Computed values

Q: What does DFT (PBEsol) give for wurtzite GaP (space group P63mc) (+3% shear strain between [1-100] and [0001]) (remark: doubtful)?
A: The CBM effective mass is 0.18 m₀.
In experiments on GaP (F-43m), the electron mass is 0.25 m_e (n-type, cyclotron mass, B along [100], pulsed-field cyclotron resonance).

Task: estimate the r²SCAN+rVV10 result for C16H12Te2 (space group P21/c) (remark: doubtful).
Answer: CBM effective mass 7.24 m₀

Q: What does rev-vdW-DF2 give for titanium nitride bromide (TiNBr) (space group R-3m)?
A: The CBM effective mass is 1.36 m₀.

Q: What does DFT (LDA) give for Mg2BeCd3S6 (space group P3m1)?
A: The CBM effective mass is 0.20 m₀.